{"compound": "Sr2La3PaN6", "space_group": "C2/m", "method": "r2SCAN", "effective mass of holes at an angle of 2° to [101] [m_e]": 0.95, "effective mass of holes in the b direction [m_e]": 1.1, "m*h (∥ [101̄]) [m_e]": 1.5}
{"compound": "C11H11Cl4N3OPd", "space_group": "P-1", "method": "HSE06", "calculated band gap [eV]": 2.82}
{"compound": "orthorhombic Mn₃Co", "space_group": "Immm", "method": "r2SCAN + SOC", "orbital moment μL of Co for spins parallel to the a axis [μ_B]": 0.049, "orbital moment μL of Co for b-axis magnetisation [μ_B]": 0.048}
{"compound": "triclinic C₁₈H₂₀N₈O₂Pt", "space_group": "P1̄", "method": "r2SCAN+rVV10", "2p orbital population per N atom (occupied states)": 3.6, "centroid of the occupied N 2p PDOS (E_VBM = 0) [eV]": -3.77, "1s orbital population per H atom (occupied states)": 0.6, "centroid of the occupied H 1s PDOS (E_VBM = 0) [eV]": -5.82}
{"compound": "monoclinic Sr₃Mg₂Ag₄", "space_group": "C2/m", "method": "r2SCAN", "Mg–Ag nearest-neighbor distance [angstrom]": 2.78, "Sr–Ag nearest-neighbor distance [angstrom]": 3.27}
{"compound": "Ta3V(PO4)6", "space_group": "P1", "method": "r2SCAN+U", "elastic constant C44 [GPa]": 56.4, "elastic constant C55 [GPa]": 56.4, "elastic constant C66 [GPa]": 57.3, "elastic constant C14 [GPa]": -15.7, "elastic constant C15 [GPa]": -1.2, "elastic constant C16 [GPa]": -1.7}
{"compound": "Co2MnTi3(PO4)6", "space_group": "P1", "method": "r2SCAN+U shifted to the HSE06 gap", "principal refractive index at 589 nm (axis inclined 54° to c)": 1.91, "refractive index at 589 nm in a direction 53° from the a axis": 1.92, "principal refractive index at 589 nm (33° from b)": 1.93}
{"compound": "tetragonal Y₂Co₃NiP₄", "space_group": "P4̄m2", "method": "r2SCAN", "net magnetization [μB per atom]": 0.00}
{"compound": "orthorhombic Sr₂Pd₃Sn₄", "space_group": "Fmmm", "method": "r2SCAN", "mean atoms-in-molecules (AIM) charge on Sr [e]": 1.37, "mean atoms-in-molecules (AIM) charge on Pd [e]": -0.75, "mean atoms-in-molecules (AIM) charge on Sn [e]": -0.13}
{"compound": "tetragonal SrMnNiP₂", "space_group": "I4̄m2", "method": "r2SCAN", "mean imaginary part of the interband dielectric function from 800 to 2500 nm": 15}
{"compound": "hexagonal Mg₅Pd₂", "space_group": "P6₃/mmc", "method": "r2SCAN", "Re(ε) at 633 nm": -16, "imaginary permittivity ε″ at 633 nm": 13}
{"compound": "monoclinic Cs₂GeS₃", "space_group": "C2/m", "method": "r2SCAN+rVV10", "Ge–S nearest-neighbor distance [angstrom]": 2.16, "Cs–S nearest-neighbor distance [angstrom]": 3.41}
{"compound": "Ca3Ag3Zn8", "space_group": "Immm", "method": "r2SCAN", "compression modulus [GPa]": 65}
{"compound": "Sr2Gd2Ge2O", "space_group": "I4/mmm", "method": "r2SCAN", "worst-axis resistivity scaling figure of merit ρ0 × λ [×10⁻¹⁶ Ω m²]": 224, "transport spin polarization [%]": 94}
{"compound": "orthorhombic Cs₂NaTlBi₂", "space_group": "Ibam", "method": "r2SCAN+rVV10", "electron DOS mass mde [m_e]": 1.1, "NC (300 K) [cm⁻³]": 2.8e+19, "gap to the next-higher conduction band [eV]": 0.11, "effective hole mass [m_e]": 0.55, "hole DOS effective mass [m_e]": 0.76, "effective density of states for holes at T = 300 K [cm⁻³]": 1.7e+19}
{"compound": "tetragonal ZrCo₂Ge₂", "space_group": "I4/mmm", "method": "r2SCAN", "paramagnetic Curie–Weiss temperature [K]": -78}